Simulation summary

1. monoclinic InRuO<sub>4</sub> (space group No. 13), temperature: 300 K: r²SCAN a-axis lattice thermal conductivity of a single 100 nm grain 7.6 W/m-K, phonon thermal conductivity in the b direction inside one 100 nm grain 6.5 W/m-K, κ<sub>L</sub> along c in a single 100 nm grain 9.7 W/m-K
2. trigonal Ca<sub>3</sub>Se<sub>2</sub>S (space group No. 164), temperature: 300 K: r²SCAN+rVV10 a-axis lattice thermal conductivity of a single 100 nm grain 6.8 W/m-K, phonon thermal conductivity in the b direction inside one 100 nm grain 6.8 W/m-K, κ<sub>L</sub> along c in a single 100 nm grain 5.1 W/m-K
3. Mg(IO3)2 (space group P21), at 600 K: r²SCAN a-axis lattice thermal conductivity of a single 100 nm grain 1.5 W/m-K, phonon thermal conductivity in the b direction inside one 100 nm grain 0.83 W/m-K, κ<sub>L</sub> along c in a single 100 nm grain 1.5 W/m-K
4. monoclinic TiV<sub>2</sub>O<sub>6</sub> (space group No. 8), temperature: 300 K: r²SCAN+U a-axis lattice thermal conductivity of a single 100 nm grain 3.7 W/m-K, phonon thermal conductivity in the b direction inside one 100 nm grain 6.7 W/m-K, κ<sub>L</sub> along c in a single 100 nm grain 5.4 W/m-K
5. monoclinic Sr<sub>3</sub>In<sub>2</sub>As<sub>4</sub> (space group No. 15), temperature: 600 K: r²SCAN+rVV10 a-axis lattice thermal conductivity of a single 100 nm grain 0.56 W/m-K, phonon thermal conductivity in the b direction inside one 100 nm grain 0.63 W/m-K, κ<sub>L</sub> along c in a single 100 nm grain 0.47 W/m-K
6. orthorhombic Ti<sub>2</sub>VO<sub>4</sub> (space group No. 43), temperature: 600 K: r²SCAN+U a-axis lattice thermal conductivity of a single 100 nm grain 3.9 W/m-K, phonon thermal conductivity in the b direction inside one 100 nm grain 3.2 W/m-K, κ<sub>L</sub> along c in a single 100 nm grain 4.9 W/m-K
7. monoclinic calcium metaniobate (space group No. 12), temperature: 600 K: r²SCAN a-axis lattice thermal conductivity of a single 100 nm grain 2.5 W/m-K, phonon thermal conductivity in the b direction inside one 100 nm grain 4.4 W/m-K, κ<sub>L</sub> along c in a single 100 nm grain 2.0 W/m-K
8. monoclinic HfTiS<sub>4</sub> (space group No. 10), temperature: 300 K: r²SCAN+rVV10 a-axis lattice thermal conductivity of a single 100 nm grain 2.1 W/m-K, phonon thermal conductivity in the b direction inside one 100 nm grain 4.0 W/m-K, κ<sub>L</sub> along c in a single 100 nm grain 0.75 W/m-K
9. monoclinic Ag<sub>3</sub>GeP<sub>7</sub> (space group No. 11), temperature: 600 K: r²SCAN a-axis lattice thermal conductivity of a single 100 nm grain 0.97 W/m-K, phonon thermal conductivity in the b direction inside one 100 nm grain 0.97 W/m-K, κ<sub>L</sub> along c in a single 100 nm grain 0.78 W/m-K
10. langasite-type La<sub>3</sub>Ga<sub>5</sub>HfO<sub>14</sub>, temperature: 300 K: r²SCAN a-axis lattice thermal conductivity of a single 100 nm grain 1.2 W/m-K, phonon thermal conductivity in the b direction inside one 100 nm grain 1.2 W/m-K, κ<sub>L</sub> along c in a single 100 nm grain 1.6 W/m-K
11. orthorhombic SrScO(BO<sub>3</sub>) (space group No. 62), temperature: 300 K: r²SCAN a-axis lattice thermal conductivity of a single 100 nm grain 3.0 W/m-K, phonon thermal conductivity in the b direction inside one 100 nm grain 6.4 W/m-K, κ<sub>L</sub> along c in a single 100 nm grain 2.9 W/m-K
12. tetragonal holmium oxychloride (space group No. 129), temperature: 300 K: r²SCAN a-axis lattice thermal conductivity of a single 100 nm grain 5.9 W/m-K, phonon thermal conductivity in the b direction inside one 100 nm grain 5.9 W/m-K, κ<sub>L</sub> along c in a single 100 nm grain 1.1 W/m-K